Simulation summary

We ran WC on the BeZnTe<sub>2</sub>(110) surface (I-42d, no. 122) (4.1 Å film) (remark: doubtful: it includes the strain energy of another functional's geometry) and found that its surface energy σ is 0.42 J m-2.